{"formula": "am-Ga2O3", "case": "O atom (bonded to 4 Ga; to 3 Ga without the defect; 3.53 Å from the defect) at an O vacancy (charge +2; the missing O was bonded to 3 Ga; nearest metals Ga at 2.6 Å, Ga at 2.8 Å, Ga at 2.8 Å, Ga at 3.0 Å and Ga at 3.2 Å)", "xc": "r²SCAN", "remark": "not checked against measurements; a learned potential made the glass; without the cell's charged background, about 0.2 eV higher per unit of positive charge; with the core hole its sign may differ", "initial-state ΔBE(O 1s) vs. the O mean in the defect-free film [eV]": -0.13, "initial-state contribution to the O 1s binding energy shift, referenced to the same atom with no defect present [eV]": 0.12}
{"formula": "La-substituted wurtzite AlN (25% of all cation sites) with substitution limited to every second c-plane cation layer", "case": "stress-free, Al36La12N48 cell, single domain", "xc": "LDA", "remark": "the same calculation in r2SCAN+rVV10 missed its lab check", "piezoelectric strain coefficient d33 [pm/V]": 5.4, "piezoelectric strain coefficient d31 [pm/V]": -2.8, "piezoelectric strain coefficient d15 [pm/V]": -22.1, "d33,f piezo coefficient of a clamped thin film (c-axis direction) [pm/V]": 3.44}
{"formula": "t-phase HfO2 (space group P42/nmc) with 6.25 cation% La and 6.25 cation% Ta", "case": "clamped to the polar phase's (001) plane at 0% biaxial strain, in its own lowest orientation, one quasi-random Hf28La2Ta2O64 cell", "xc": "PBEsol", "remark": "not checked against measurements; the tetragonal cell is distorted, and is tetragonal only on average", "ε∞ (mean)": 5.14}
{"formula": "a-HfO2 with a surface OH coverage of 6.7 per nm²", "case": "reaction Ru(tmm)(CO)3 → Ru(tmm)(CO)2* + CO (Ru(tmm)(CO)3 = tricarbonyl(trimethylenemethane)ruthenium), 1.19 nm² cell", "xc": "r²SCAN+rVV10", "remark": "one patch of a glass that a learned potential made", "Ru–O separation at the saddle point for the bond that forms [Å]": 2.79, "dTS(Ru–C) of the bond cleaved in the reaction [Å]": 2.51, "lower bound on ν_imag of the transition state [cm^-1]": 138, "ZPE correction to the transition-state energy, relative to the separated reactants [eV]": -0.03}
{"formula": "model SiOCH: methylated a-SiO2, 2.8 Si-CH3 nm⁻², 1.4 OH nm⁻²", "case": "NH3 adsorbed on a full inhibitor layer of bis(dimethylamino)dimethylsilane (bound by SiMe2(NMe2)2 + H* → SiC4H12N* + C2H7N; 0.7 per nm²), 1.45 nm² cell, gas at 10 Pa", "xc": "transition-state theory on rev-vdW-DF2//r²SCAN+rVV10", "remark": "r2SCAN+rVV10 missed its lab check on layers' densities and losses; one patch of a glass that a learned potential made; the slab may have a lower form", "log10 θeq of the intact molecule at 250 °C, neglecting reactions": -7.2}
{"formula": "RuAl", "sg": "Pm-3m", "case": "Zr on Al's site at the antiphase boundary on (112), with a shift of 1/2[11-1], after sliding sideways from the ideal structure", "xc": "r²SCAN", "remark": "not checked against measurements", "ΔE_seg (site adjacent to the fault plane, nearest position, negative = segregation favored) [eV]": 0.100}
{"formula": "gaseous GaMe(NMe2)2", "case": "name: bis(dimethylamido)(methyl)gallium", "xc": "ωB97M-V//ωB97X-D3(BJ)", "vertical IE [eV]": 7.63}
{"formula": "silver subfluoride (Ag2F)", "case": "r2SCAN structure", "xc": "PBEsol", "a-axis ρ₀λ figure of merit in the constant-mean-free-path approximation [×10⁻¹⁶ Ω m²]": 17.2, "c-axis ρ₀λ figure of merit in the constant-mean-free-path approximation [×10⁻¹⁶ Ω m²]": 73.0, "resistivity-mean free path product ρλ in the constant-λ approximation (from the orientationally averaged conductivity) [×10⁻¹⁶ Ω m²]": 23.1}
{"formula": "aqueous-phase Si–H hydrolysis by H2O in the SiH(SiH3)2-H cluster model of Si", "case": "3 further explicit waters, in pure water, associative path", "xc": "DLPNO-CCSD(T)/CBS//B3LYP-D4 plus ωB97M-V/SMD solvation", "remark": "this method missed its lab check", "maximum Gibbs energy rise from the reactants or any minimum to a later transition state at 25 °C [kJ/mol]": 145.0, "log10 of the per-bond transition state theory rate in s⁻¹ at 25 °C in pure H2O": -12.6}
{"formula": "β-Si3N4(0001) with mixed NH2 (6.0 per nm²) and NH (6.0 per nm²) termination", "case": "reaction N-Hf(C5H5)(NMe2)2* + N2H4 → N-Hf(C5H5)(NMe2)(NHNH2)* + HNMe2 (co-reactant's ligand exchange; following N-H* + HfCp(NMe2)3 → N-Hf(C5H5)(NMe2)2* + HNMe2; the grafted Hf is bonded to one NH of the surface), 1.50 nm² cell", "xc": "r²SCAN+rVV10", "Hf-N bond length of the newly formed bond in the product [Å]": 2.03}
{"formula": "Mo(110) (clean surface)", "case": "Cl atom (bonded to Hf, and to 3 Mo of the surface; one of 2 alike) of intact adsorbed HfCp2Cl2, coverage 0.89 per nm²", "xc": "RPBE ΔSCF on r²SCAN+rVV10 geometries", "remark": "its lab check passed, but had no case like this; at best metastable, as a reacted form is lower", "binding energy of the Cl 2p3/2 photoemission line (zero at the Fermi level, calibrated using one measured line) [eV]": 199.87}
{"formula": "amorphous ternary oxide containing indium and zinc in a mole ratio of 5 to 1", "case": "O atom (bonded to 4 In; 3.72 Å from the defect) at an O vacancy (charge 0; the missing O was bonded to 3 In; nearest metals In at 1.9 Å, In at 2.5 Å, In at 2.5 Å, In at 3.1 Å and In at 3.3 Å)", "xc": "HSE06 on r²SCAN geometries", "remark": "such values missed their lab check; a learned potential made the glass; it may ionize in a larger cell", "electric quadrupole coupling constant C_Q of the O-17 nucleus [MHz]": 2.22}
{"formula": "the reaction CHC* → CH* + C* on Ni(111)", "xc": "r²SCAN+rVV10//rev-vdW-DF2", "remark": "not checked against measurements", "reaction energy with each species adsorbed separately [eV]": 0.66}
{"formula": "clean (100)-oriented TiN surface", "case": "reaction [C2H3O2]* + Mo(C6H6)2 → [C2H3O2]Mo(C6H6)* + C6H6 at a full inhibitor layer of acetic acid (bound by AcOH → C2H3O2* + ½ H2; 5.6 per nm²), 1.78 nm² cell, gas at 10 Pa", "xc": "transition-state theory on r²SCAN+rVV10", "remark": "not checked against measurements; a structure isn't fully relaxed; from a constrained structure, not a true saddle; with estimated vibrations", "log10 of the reaction probability per surface collision at 250 °C": -34.1}
{"formula": "Ti in place of one Rh atom 2.3 Å below the Al/Rh-terminated RhAl(110) surface", "xc": "BEEF-vdW on rescaled rev-vdW-DF2 geometries", "remark": "the same calculation in rev-vdW-DF2 missed its lab check on pure metals", "E_sub (Ti replacing Rh, solid Ti and Rh as references) [eV]": 1.58, "ΔE_seg (this site minus the equivalent site at 4.3 Å depth) [eV]": -0.78}
{"formula": "lithium niobate", "sg": "R3c", "case": "LiNbO3-type structure, in tension along [10-10], other stresses relaxed", "xc": "r²SCAN", "shortest interatomic distance d(Li–O) at the highest stress for pairs that were neighbours before straining [Å]": 2.04, "length of the longest original Li–O bond at the stress maximum [Å]": 2.42, "shortest interatomic distance d(Nb–O) at the highest stress for pairs that were neighbours before straining [Å]": 1.82, "length of the longest original Nb–O bond at the stress maximum [Å]": 2.42}
{"formula": "gaseous Co(MeCp)(CO)⁻", "case": "doublet, anion of: carbonyl(methylcyclopentadienyl)cobalt", "xc": "ωB97X-D3(BJ)", "zero-point energy correction [eV]": 3.207}
{"formula": "CrB-type ZrAl", "sg": "Cmcm", "xc": "r²SCAN with spin–orbit coupling + Boltzmann transport", "remark": "the same calculation in r2SCAN missed its lab check", "ρa(295 K), phonon-limited [μΩ-cm]": 18.1, "b-axis phonon-limited resistivity at 295 K [μΩ-cm]": 46.4, "electron-phonon resistivity at 295 K along [001] [μΩ-cm]": 39.9, "ρph,avg at 295 K (average over directions) [μΩ-cm]": 29.4}
{"formula": "atomic Cl adsorbed on bare monoclinic ZrO2(001)", "case": "coverage 0.93 per nm²", "xc": "rev-vdW-DF2//r²SCAN+rVV10", "remark": "not checked against measurements; the surface is metastable, as it has a lower form; a bond of the surface opens", "E_slab+ads − E_slab − E_ads,free [eV]": -1.99, "adsorption energy per half Cl2 molecule consumed, free Cl2 as reference [eV]": -0.58}
{"formula": "pseudomorphic Rh film on monolayer MoS2", "xc": "rev-vdW-DF2", "remark": "the same calculation in r2SCAN+rVV10 missed its lab check on wetting", "energy cost per film atom of growing monolayer 1 from strain-free bulk metal (negative when wetting is favoured) [eV]": 1.79, "per-atom energy of added monolayer 2 with the unstrained bulk metal as zero [eV]": 0.92, "per-atom energy of added monolayer 3 with the unstrained bulk metal as zero [eV]": 0.50, "surface energy change Δγ at 1 ML, with the film metal referenced to its bulk [J/m^2]": 3.29, "−E_ads per atom for the first monolayer, relative to free atoms (positive = bound) [eV]": 4.32}
{"formula": "amorphous AlF3", "case": "reaction Al(hfac)* + F* + Hhfac(g) → Al(hfac)2* + HF(g) at a top Al atom (originally bonded to 5 F), 1.39 nm² cell", "xc": "rev-vdW-DF2//r²SCAN+rVV10", "remark": "not checked against measurements; crowded by its periodic images; one site of one small amorphous model", "ΔE of ligand uptake [eV]": -0.11}
{"formula": "N2O adsorbed on Cl-terminated Si(100)-(2×1) with one Cl per dimer atom", "case": "coverage 0.85 per nm², reacted: split into N2 (unbound) and O (on Si), 1 N-O bond opened", "xc": "RPBE-D3//r²SCAN+rVV10", "remark": "not checked against measurements; other products may be lower", "reactive chemisorption energy, gas-phase reference (negative = exothermic) [eV]": -4.15}
{"formula": "gaseous AlMe", "case": "name: methylaluminium", "xc": "ωB97M-V without VV10//ωB97X-D3(BJ)", "remark": "not checked against measurements", "mean electronic polarisability at zero frequency [Å³]": 9.04}
{"formula": "In-doped tetragonal (P42/nmc) HfO2 with In on 6.25% of cation sites and compensating vacancies on 1.56% of O sites", "case": "clamped to the polar phase's (001) plane at 0% biaxial strain, in its own lowest orientation, one quasi-random Hf30In2O63 cell", "xc": "PBEsol", "remark": "not checked against measurements; the tetragonal cell is distorted, and is tetragonal only on average", "ε∞ (mean)": 5.09}
{"formula": "scandium trialuminide", "sg": "Pm-3m", "case": "vacancy-mediated lithium diffusion, on Al's site, paired with a vacancy of Al", "xc": "RPBE on r²SCAN geometries", "remark": "not checked against measurements", "binding energy of the solute–vacancy pair (positive values mean binding) [eV]": -0.09}
{"formula": "clean Ge0.875Sn0.125(001)-2×1, strained to the lattice of Ge (−1.9%)", "case": "reaction AsH3(g) → AsH2* + H* (dissociative adsorption) at the two atoms of one dimer (bare Ge and bare Ge), 2.56 nm² cell", "xc": "HSE06-D3(BJ)//r²SCAN+rVV10", "remark": "r2SCAN+rVV10 missed its lab check on barriers; one random arrangement of the alloy", "barrier height referenced to the adsorbed state [eV]": 0.80, "energy of the transition state above the separated reactants [eV]": -0.13, "barrier for the reverse reaction [eV]": 1.66}
{"formula": "amorphous ternary oxide containing indium and zinc in a mole ratio of 1 to 5", "case": "O atom (of those within 4 Å) whose 1s level changes most at an O vacancy holding one H (charge -1; with two electrons trapped on metals)", "xc": "HSE06 ΔSCF on r²SCAN geometries", "remark": "not checked against measurements; a learned potential made the glass; most sites may ionize in a larger cell; most sites are probably less stable than at charge +1", "1σ spread of the O 1s core-level binding-energy shift over 5 sites [eV]": 0.27}
{"formula": "nickel monosilicide", "sg": "Pnma", "case": "MnP-type structure, axes b < a < c, in tension along [010], other stresses relaxed", "xc": "r²SCAN", "remark": "this method missed its lab check; not well converged with the k-mesh, so an early peak may not be real", "ideal tensile strength (ITS, first local maximum in true stress) [GPa]": 15.8, "ratio of theoretical strength to Young's modulus (σth/E)": 0.166}
{"formula": "α-alumina", "sg": "R-3c", "case": "chlorine replacing oxygen, with the pure elements as reservoirs", "xc": "r²SCAN with HSE06 band edges", "remark": "not converged with the cell's size; not checked against measurements", "defect formation enthalpy with the Fermi energy at midgap [eV]": 6.24, "favored charge state for the Fermi level at the gap center [e]": 1}
{"formula": "gas-phase dissociation Ti(NHMe)(OMe)3⁺ → Ti(OMe)3⁺ + NHMe", "xc": "ωB97M-V//ωB97X-D3(BJ)", "remark": "not checked against measurements", "reaction energy for dissociation at 0 K [eV]": 2.32}
{"formula": "t-HfO2(100) (space group P42/nmc) between Si-terminated CoSi2(001) electrodes in short circuit", "case": "8 cation planes thick, clamped to the polar phase's lattice, pseudocubic indices, fourfold axis in the plane along the polar phase's long axis, fluorite-type CoSi2 strained to fit the film, abrupt single-domain model", "xc": "r²SCAN+rVV10", "remark": "not checked against measurements; the electrode is strained by up to 5.6%; the film's middle turned polar", "out-of-plane E-field magnitude inside the film [MV/cm]": 0.0}
{"formula": "formation of Rh(SiH3)2Cl(CO) from RhCl(CO) and Si2H6 by gas-phase oxidative addition", "xc": "ωB97M-V//ωB97X-D3(BJ)", "remark": "this method missed its lab check on transition metals' reaction enthalpies", "ΔHr(T = 298 K) [kJ/mol]": -224.5, "reaction Gibbs energy ΔrG at 100 °C and 1 bar [kJ/mol]": -167.0, "reaction Gibbs energy ΔrG at 200 °C and 1 bar [kJ/mol]": -151.3, "reaction Gibbs energy ΔrG at 300 °C and 1 bar [kJ/mol]": -135.8, "reaction Gibbs energy ΔrG at 400 °C and 1 bar [kJ/mol]": -120.3}